First-principles data

crystal	case	functional	remark	result
Si_3≡Si• plus OH near the Si(001) interface with HfSiO₄	in the silicon, 0.7 Å away from interface 1 with HfSiO₄, top (001) face	HISS	one site in one model; the site was built around H, so may be tight; a lower structure may be missing; its depth differs with its charge; not checked against measurements	ΔE of passivation with O₂ and H₂ molecular references at EF = E_midgap(Si), negative = exothermic -4.35 eV; defect passivation energy with H₂O as the reactant and 1/2 H₂ as the byproduct (Fermi energy at the center of the silicon bandgap, negative if exothermic) -1.59 eV
Ge_2O≡Ge• dangling bond with added OH, near the GeO₂/Ge(001) interface	d_int = 0.8 Å (in Ge, from interface #1)	HISS	one site in one model; the site was built around H, so may be tight; a lower structure may be missing; the passivant also bonds to other atoms; its depth differs with its charge; not checked against measurements	ΔE of passivation with O₂ and H₂ molecular references at EF = E_midgap(Ge), negative = exothermic -3.56 eV; defect passivation energy with H₂O as the reactant and 1/2 H₂ as the byproduct (Fermi energy at the center of the germanium bandgap, negative if exothermic) -0.81 eV